First-principles data

| Crystal | System | Theory | Remark | Harmonic wavenumber [cm-1] | Harmonic wavenumber with D in place of H [cm-1] |
|---|---|---|---|---|---|
| α-cristobalite SiO2(101) with 4.9 single silanols per nm² | band of the skeletal bend at N bonded to two C and Mo (mixed with the Mo-N stretch of N bonded to two C and Mo; one mode per cell) at the reacting site after the step O-H* + Mo(NtBu)2(NMe2)2 → O-Mo(NtBu)2(NMe2)* + HNMe2, 1.6 nm² cell | r²SCAN+rVV10 | such values missed their lab check in r2SCAN+rVV10; the product may have lower forms | 334 | 291 |